Calculated properties

N occupying a lattice site of Si with additional H near the interface between a film of Si4O5N2 and its Si(001) substrate, 7.3 Å from interface 1 on the Si side
functional: TASK
remark: one site in one model; shallow levels aren't counted; the passivant doesn't stay bonded at the defect
stable charge across the gap of Si: 0.00 e

O vacancy with added H near the interface of orthorhombic Hf0.5Zr0.5O2(100) on amorphous SiO2, within orthorhombic-phase Hf0.5Zr0.5O2 at a distance of 0.3 Å from interface 2
functional: HISS
remark: one site in one model; shallow levels aren't counted; the passivant doesn't stay bonded at the defect; a nearby site is lower; a lower state of another sort isn't counted; includes a wider rearrangement of the stack; its depth differs with its charge
stable charge with the Fermi level at the VBM of orthorhombic Hf0.5Zr0.5O2: 3 e
stable charge with the Fermi level at the CBM of orthorhombic Hf0.5Zr0.5O2: 1 e

Ge–Ge bond scission by OH⁻ in water for the germanium model cluster Ge(GeH3)(OH)2–GeH3, no further explicit solvent waters, etchant at 1 M, associative pathway
functional: PBE0-D3(BJ)/SMD//B3LYP-D4
remark: this method missed its lab check; with so few waters the separated reactants lie too high, so the etchant seems too reactive
Gibbs energy of the product complex relative to the separated reactants (25 °C): -22.9 kJ/mol

second transition state for Si–Ge bond cleavage in Si(OH)2F-GeH3 (SiGe cluster model) by HF in aqueous solution, 3 further explicit waters, etchant at 1 mol/L, associative path; at this point: Si-Ge breaks
functional: ωB97M-V/SMD//B3LYP-D4
Si-Ge Wiberg bond order (bond to the leaving group): 0.20
intrinsic atomic orbital charge on the central Si: 2.00 e
intrinsic atomic orbital charge on the leaving Ge: -0.37 e

Cl/Al(100) at a coverage of 6.3 atoms/nm², recoil ejection of AlCl2 from the surface, individual trajectory after a 2.807 eV surface-normal kick toward the vacuum on AlCl2 as a whole, linked to the slab by 2 Al–Cl bonds, its Al located 1.81 Å below the uppermost atom, 1.27 nm² cell at 0 K
functional: r²SCAN molecular dynamics
gain in potential energy (at 23.28 fs): 0.52 eV
gain in potential energy (at 50.49 fs): 1.02 eV
gain in potential energy (at 97.24 fs): 1.33 eV
gain in potential energy (at 186.84 fs): 1.56 eV
gain in potential energy (at 330.98 fs): 1.60 eV

cubic ordered Ga0.75Al0.25P [P-43m, cubic], rhodium-for-gallium substitution (Rh_Ga), chemically ordered alloy
functional: HSE06
remark: a lower state may be missing
zero phonon line (electron capture at charge +1): 1.75 eV
relaxation energy (electron capture at charge +1): 0.25 eV
mean phonon energy (electron capture at charge +1): 28 meV
lower bound on the Huang Rhys factor (electron capture at charge +1): 8.6
classical barrier to nonradiative capture (electron capture at charge +1): 2.30 eV
emission peak if radiative (electron capture at charge +1): 1.50 eV

interstitial oxygen near the interface between SiO2 and Si(110), 9.3 Å into the Si from interface 1, bonded to 2 Si at charge 0
functional: HSE06
remark: one site in one model; shallow levels aren't counted
stable charge across the gap of Si: 0.00 e

MoCl4* → MoCl3* + Cl* step on Si-terminated t-MoSi2(112) at a CH3 precoverage of 6.5 nm⁻², supercell area of 1.24 nm²
functional: rev-vdW-DF2
remark: this method missed its lab check on clean surfaces' barriers; the surface itself rearranges; the layer rearranges into a higher form than its reference, and a lower one may exist; the layer has a lower arrangement that the search missed; may include a further rebuilding of the surface
activation barrier from the adsorbed reactant: 0.34 eV